Simulation summary

interstitial N at the coincidence interface of tetragonal MoSi2(110) with β-Si3N4(0001), one solute atom per 0.53 nm², matched at 3:1 surface cells, rotated by 29.9°, Si3N4 strained by 3.1% and 2.8% | RPBE (remark: not checked against measurements; an idealized interface, with no sites tried inside the Si3N4) | energy of the solute at its most stable segregation site minus that at an interstitial site in bulk MoSi<sub>2</sub>: -3.89 eV
HfZrO<sub>4</sub> (Pc), N<sub>O</sub>, on the O sublattice with 2 Hf and 1 Zr neighbours, average bond length 2.11 Å, total magnetization 1 μB for q = +2 and 0 μB for q = +1, in a metastable structure at q = +1 | DD-r2SCAN (remark: the host also self-traps holes; such values missed their lab check) | vertical luminescence energy for valence-band hole capture, initial defect charge +1: 1.27 eV | vertical excitation energy from the VBM to the defect level, initial charge state +2: 3.82 eV
forward step Co(Me-amd)* + O* → Co* + CH<sub>3</sub>NC(CH<sub>3</sub>)(O)NCH<sub>3</sub>* over Co(0001), Me-amd: N,N'-dimethylacetamidinate | harmonic transition-state theory on RPBE//rev-vdW-DF2 | log₁₀(k<sub>1</sub>/s⁻¹), forward step, per site with θ = 1 for each adsorbed reactant, T = 200 °C: -8.4 | log₁₀(k<sub>1</sub>/s⁻¹), forward step, per site with θ = 1 for each adsorbed reactant, T = 300 °C: -4.8 | log₁₀(k<sub>1</sub>/s⁻¹), forward step, per site with θ = 1 for each adsorbed reactant, T = 400 °C: -2.2 | log10 of the reverse rate constant in s⁻¹ at 300 °C, per site at unit coverages: 8.9
α-cristobalite SiO<sub>2</sub>(101) slab bearing 4.9 single silanols (≡Si-OH) per square nanometer of surface, band of the wag of CH2 bonded to two C (mixed with the C-C stretch of CH bonded to two C and Ru; bend of CH bonded to two C and Ru; one mode per cell) at the reacting site before the step O-Ru(EtCp)* + N2H4 → O-Ru(NHNH2)* + EtCpH (earlier: Ru(EtCp)(dmpd) binds at O-H and loses dmpd as Hdmpd; dmpd = 2,4-dimethylpentadienyl), simulation cell of 1.6 nm² | rev-vdW-DF2 (remark: not checked against measurements) | per-cell infrared absorption intensity for light polarized normal to the surface: 0.2 km/mol
wurtzite ZnO (P6<sub>3</sub>mc), Mg<sub>Zn</sub>-Sn<sub>Zn</sub> pair, charge state +1, total spin 1/2, point group approx. Cs | PBEsol on HSE06 geometries (remark: probably depends on the cell's size) | spin population summed over all Mg atoms: 0.01 electrons | spin population summed over all O atoms: 0.61 electrons | spin population summed over all Sn atoms: 0.11 electrons | spin population summed over all Zn atoms: 0.27 electrons
planar-constrained hexagonal h-AlN doped with Hf on 6.25% of cation sites and charge-balanced by 2.08% cation vacancies, epitaxially strained to the (0001) plane of the wurtzite phase at +1% biaxial strain, single Al<sub>44</sub>Hf<sub>3</sub>N<sub>48</sub> SQS | DFT (r2SCAN) (remark: not checked against measurements) | energy relative to the wurtzite film: 292.8 meV per formula unit
gas-phase dissociative ionization e⁻ + Te(NEt2)(OH) → Te(NEt2)⁺ + OH + 2 e⁻ | r2SCAN-D4//ωB97X-D3(BJ) (remark: not checked against measurements; a ground state's spin is unsure) | minimum energy thermochemically required for the reaction at 0 K: 9.81 eV
decomposition Ti(C<sub>6</sub>H<sub>6</sub>)<sub>2</sub>* → Ti(C<sub>6</sub>H<sub>6</sub>)* + C<sub>6</sub>H<sub>6</sub>* on Si/Ti-terminated C54-structured TiSi<sub>2</sub>(131) (axes a < b < c) | optB88-vdW//rev-vdW-DF2 (remark: this method puts whole depositions too far uphill) | Δ<sub>r</sub>E for separately adsorbed species: -1.97 eV
gas-phase oxidative addition of CH<sub>4</sub> to Rh(Me-amd)(CO)<sub>2</sub> to give RhH(Me-amd)(CH<sub>3</sub>)(CO)<sub>2</sub>, Me-amd: N,N'-dimethylacetamidinate | transition-state theory with Eckart tunneling on PBE0-D3(BJ)//ωB97X-D3(BJ) (remark: the same calculation in ωB97M-V missed its lab check on rates; may be far slower at low pressure) | log10(k<sub>∞</sub>/cm³ molecule⁻¹ s⁻¹) at 100 °C: -35.2 | log10(k<sub>∞</sub>/cm³ molecule⁻¹ s⁻¹) at 200 °C: -30.4 | log10(k<sub>∞</sub>/cm³ molecule⁻¹ s⁻¹) at 300 °C: -27.3 | log10(k<sub>∞</sub>/cm³ molecule⁻¹ s⁻¹) at 400 °C: -25.0
hexagonal GeO<sub>2</sub>, S<sub>O</sub>, total magnetic moment 0 μB for q = +2 and 1 μB for q = +1, metastable configuration at q = +2 | hybrid DFT (HSE06) (remark: the same atoms are lower as another defect; a lower electronic state was found; other motions may carry the capture; the carrier changes its orbital on the way; one vibration describes it poorly; such barriers missed their lab check, and real ones can be far lower) | ΔE<sub>b</sub> for e⁻ capture (Marcus), initial charge state +2: 0.25 eV
corundum (Al<sub>2</sub>O<sub>3</sub>), Cd<sub>Al</sub>, q = +1, S = 1, approximate C3 symmetry | r2SCAN on HSE06 geometries (remark: such values missed their lab check; not corrected for spin contamination; values under 150 MHz may be the supercell's) | D<sub>SS</sub>: 34 MHz | spin-spin ZFS parameter abs(E<sub>SS</sub>): 0.00 MHz
h-BN (P63/mmc), Si on B's site, net spin 0 μB at charge +1 and 1 μB at charge 0 | DFT (r2SCAN) (remark: from an extrapolated curve; such values missed their lab check) | Franck–Condon shift d<sub>FC</sub> in charge state 0, from the geometry of charge state +1: 2.21 eV
a 2-atom Sb cluster on Ru(0001), with a quarter layer of O in hcp hollows (2×2) | r2SCAN+rVV10 (remark: the slab's magnetism may be an artefact; this method missed its lab check; reactions weren't searched for, so a lower one may exist) | energy of the surface-bond-breaking configuration relative to the lowest-energy intact configuration: -0.25 eV
amorphous In-Ga-Zn-O (In:Ga:Zn = 4:1:1), O atom (bonded to 3 In and 1 Ga; 3.70 Å from the defect) at interstitial H (charge +1; as a hydroxyl; nearest metals In at 2.4 Å, In at 2.6 Å, In at 2.7 Å, Ga at 2.8 Å and Ga at 2.8 Å) | DFT (r2SCAN) (remark: such values missed their lab check; a learned potential made the glass; includes a lasting rearrangement of the glass) | NQCC C_Q for ¹⁷O: 2.95 MHz | η (EFG): 0.78
a-Ga<sub>2</sub>O<sub>3</sub>, Ga atom (bonded to 4 O; 3.06 Å from the defect) at an O vacancy (charge +2; the missing O was bonded to 4 Ga; nearest metals Ga at 2.0 Å, Ga at 2.1 Å, Ga at 2.5 Å, Ga at 2.7 Å and Ga at 3.1 Å) | LAK on r2SCAN geometries (remark: such values missed their lab check; a learned potential made the glass) | C_Q(⁷¹Ga): 8.4 MHz
Zr-O bond breaking by HF(aq) plus H<sub>3</sub>O⁺(aq) in ZrO<sub>2</sub> modeled as a Zr(OH)<sub>3</sub>-OZr(OH)<sub>3</sub> cluster, 3 more waters included explicitly, 1 mol dm⁻³ etchant with its components already associated, metal first takes up the new ligand | LC-ωPBE-D3(BJ)/SMD//B3LYP-D4 (remark: this method missed its lab check; includes the metal's uptake of water; the metal may hold too few waters; forms with a further bridge, which can be much lower, were left out) | relative free energy of the product complex (PC) at 25 °C, with the sum of the isolated reactants set to zero: -159.6 kJ mol⁻¹
Br_S-doped cubic ZnS (F-43m) at 6.25% S-site occupancy (1.6×10^21 cm^-3), non-SOC calculation, ordered array of neutral impurities, host at its undoped r2SCAN lattice constants | TASK on r2SCAN geometries (remark: the same calculation in HSE06 missed its lab check) | calculated band-gap change ΔE<sub>g</sub> for jellium electron doping of the pure host to the same carrier concentration: -0.097 eV
fluorinated monoclinic HfO2(-111), with 18.3 F per nm², surface F atom (bonded to Hf; 0.5 Å below the adsorbate-free surface's top heavy atom) beside intact adsorbed HF, coverage 0.76 per nm² | r2SCAN+rVV10 (remark: the surface is metastable, as it has a lower form; a bond of the surface opens) | length of the F–Hf bond: 1.92 Å
amorphous GaZnO_x (Ga/Zn = 5/1), O atom (bonded to 3 Ga and 1 Zn; 2.90 Å from the defect) at an O vacancy holding two H (charge +2; as one H on metal and a hydroxyl; the missing O was bonded to 3 Ga; nearest metals Ga at 1.8 Å, Ga at 2.0 Å, Ga at 2.2 Å, Ga at 3.1 Å and Zn at 3.6 Å) | HSE06 on r2SCAN geometries (remark: such values missed their lab check; a learned potential made the glass) | NQCC C_Q for ¹⁷O: -2.27 MHz
interstitial Cl in amorphous InGaZnO4 (cooled at 3 K/ps), charge -1, as a chloride ion, with Cl bonded to Ga at 2.41 Å, Zn at 2.42 Å | DFT (r2SCAN) (remark: a learned potential made the glass) | highest harmonic frequency from a partial Hessian of the defect atoms only: 248 1/cm | net Bader charge of that chlorine atom: -0.69 e
polar orthorhombic (Pca21) HfO2 with Y on 6.25% of the cation sites and Mo on 3.12% of the cation sites, stress-free, one quasi-random Hf29Y2MoO64 cell, lowest unconstrained path found for polarization reversal in 32 formula units | DFT-LDA (remark: not checked against measurements) | energy barrier for polarization reversal: 48.8 meV per formula unit
non-polar orthorhombic (Pbcn) HfO2 with Nd on 6.25% of the cation sites and compensating vacancies on 1.56% of the O sites, clamped to the polar phase's (111) plane at +2% biaxial strain, in its own lowest orientation, one quasi-random Hf30Nd2O63 cell | HSE06 on r2SCAN+rVV10 geometries (remark: not checked against measurements) | energy relative to the polar o-phase (Pca2_1) film: 15.4 meV per formula unit
an O vacancy near the interface of amorphous La2O3 on amorphous SiO2, 1.8 Å into the amorphous La2O3 from interface 1, at a site bonded to 4 La, Fermi level at the VBM of amorphous La2O3, against O2 molecules | hybrid DFT (HSE06) (remark: one site in one model; not checked against measurements) | E<sub>form</sub>(q = 0): 6.39 eV
Co_i in amorphous TeO<sub>2</sub>, in charge state +1, E<sub>F</sub> = (E<sub>VBM</sub> + E<sub>CBM</sub>)/2, averaged over the most favourable site per cell | r2SCAN+rVV10 on r2SCAN geometries (remark: not checked against measurements; a learned potential made the glass; charge or spin leaves the guest in some cells) | solution energy referenced to bulk Co: -0.15 eV | solution energy referenced to the isolated Co atom: -5.04 eV